At the r²SCAN level, an isolated 3 nm thick (100) slab of nickel monoaluminide [Pm-3m] (21-atomic-layer slab, Al termination on both surfaces, 300 K, current ∥ [010], atomic-sphere projection) shows a ballistic conductance projected onto layer 7 from the top (Al), normalised to the total of 0.9 %, a ballistic conductance projected onto layer 8 from the top (Ni), normalised to the total of 9.8 %, a ballistic conductance projected onto layer 9 from the top (Al), normalised to the total of 0.9 %, a ballistic conductance projected onto layer 10 from the top (Ni), normalised to the total of 9.3 % and a ballistic conductance projected onto layer 11 from the top (Al), normalised to the total of 0.9 %.